Computed values

HSE06 predicts that trigonal HfTiGe (space group No. 157) has an electronic density of states near the Fermi level (within about 0.4 eV) of 0.414 states/eV per atom.
MS0 gives orthorhombic VWMoGe$_{6}$(1 0 0) (space group No. 42) (9.3 Å film) (remark: doubtful: it includes the strain energy of another functional's geometry) a specific surface energy of 1.87 J/m2.
SevenNet-l3i5 (machine-learned potential) gives monoclinic Ti$_{5}$TaN$_{6}$ (space group No. 12) an incompressibility of 296 GPa.
r2SCAN+SOC gives hexagonal MgZnIn(11$\bar{2}$0) (space group No. 187) (13.9 Å film) a specific surface energy of 0.67 J/m2.
r2SCAN+D4 predicts that the (010) surface of Al2NP (space group Cm) (6.9 Å film) has an ionization potential of 5.64 eV.
r²SCAN gives a neutral vacancy on the F sublattice (site 2 of 3) in orthorhombic Mn$_{3}$ZnF$_{8}$ (space group No. 21) (36-atom cell, from the pure elements) (remark: not the ground state) a formation energy of 5.73 eV.
HSE06 predicts that Ir incorporated on the Ge sublattice in phenacite-type Ge$_{3}$N$_{4}$ (1 in 18) has a theoretical widest band gap in the vicinity of the Fermi level of 1.665 eV, a theoretical energy gap between occupied and unoccupied states of 1.665 eV, a net spin magnetisation per cell of 1 μB and a largest on-site spin moment of 0.392 μB.
BEEF-vdW predicts that the (100) surface of Au2Cu2SnBi (space group I4mm) (8.4 Å film) has a theoretical E$_{g}$ of 0.00 eV.
PBEsol gives Sn incorporated on the In sublattice (site 1 of 2) in tetragonal FeRh$_{4}$ZnIn$_{2}$ (space group No. 123) (12.5% Sn) an a of 4.363 Å, a c of 6.169 Å, a ⟨d⟩ from the doped site to its 8 NNs of 2.654 Å and a relative change in volume per atom of 0.084 %.
EV93 gives rhombohedral NaNiAsO$_{4}$ (space group No. 148) a largest on-site spin moment of 1.619 μB.
rVV10 gives a neutral vacancy on the Ge sublattice (site 2 of 2) in monoclinic GeC (space group No. 10) (32-atom cell) (remark: doubtful: the cell, or its vacuum, may be too small for this result) a greatest distance moved by any host atom of 0.894 Å.
MACE-MPA-0 (machine-learned potential) gives the (0001) surface of Mg4Zn3 (space group P63/m) (4.6 Å film) a specific surface energy of 0.62 J/m2.
MACE-MPA-0 (machine-learned potential) predicts that monoclinic Sc$_{2}$Au$_{6}$In (space group No. 12) has a Voigt–Reuss–Hill shear modulus of 24.41 GPa, a Hill-averaged Young's modulus of 68.02 GPa, a ν$_{VRH}$ of 0.393, a longitudinal acoustic velocity (polycrystalline average) of 3.214 km/s, an isotropic aggregate V$_{S}$ of 1.349 km/s and a Debye temperature derived from elastic moduli of 170.0 K.
r²SCAN gives a neutral interstitial Cu atom in hexagonal RbLuO$_{2}$ (space group No. 194) (32-atom cell) a greatest distance moved by any host atom of 0.833 Å.
HISS gives the (001) surface of Y2AgSe (space group Cmcm) (4.1 Å film) (remark: doubtful: it includes the strain energy of another functional's geometry) a specific surface energy of 1.04 J/m2.
r²SCAN predicts that monoclinic Sr$_{5}$Si$_{4}$ (space group No. 12) has an a of 11.31 Å, a length of lattice vector b of 4.847 Å, a c of 10.44 Å, a volumetric mass density of 3.442 g/cm³, a nearest-neighbor distance averaged over all atoms of 2.912 Å and a β (conventional cell) of 111.8 °.
r2SCAN+D3(BJ) predicts that a sheet of Hf3Ti2S10 (space group C2/m) (1 layer) has an ionization potential of 6.46 eV.
r2SCAN+D3(BJ) gives V2CdBr6 (space group C2/m) (remark: not the ground state; doubtful) a harmonic mean of the directional hole effective masses of 5.195 m_0.
v2-sregTM gives WTi3Mo2C6 (space group C2/m) an electronic density of states near the Fermi level (within about 0.4 eV) of 0.331 states/eV per atom.
PET-OMat-S (machine-learned potential) predicts that orthorhombic NiSbO$_{2}$ (space group No. 20) has a lowest optical phonon frequency at Γ (imaginary shown as negative) of 91.78 cm⁻¹.
LDA gives monoclinic RhAsP(0 0 1) (space group No. 14) (11.0 Å film) (remark: doubtful: it includes the strain energy of another functional's geometry) a specific surface energy of 1.42 J/m2.
r²SCAN gives hexagonal PtNi$_{2}$Cu$_{3}$(11$\bar{2}$0) (space group No. 187) (7.7 Å film) a specific surface energy of 1.90 J/m2.
r²SCAN gives monoclinic GaBi (space group No. 10) an a of 3.437 Å, a length of lattice vector b of 4.523 Å, a c of 3.354 Å, a volumetric mass density of 8.879 g/cm³, a nearest-neighbor distance averaged over all atoms of 3.277 Å and an average distance from Ga to its 12 nearest neighbors of 3.331 Å.
vdW-DF3-opt1 gives Zr incorporated on the Hf sublattice (14-fold site) in hexagonal Hf$_{6}$NiGa$_{2}$ (space group No. 189) (16.7% Zr) an electronic density of states near the Fermi level (within about 0.4 eV) of 0.964 states/eV per atom.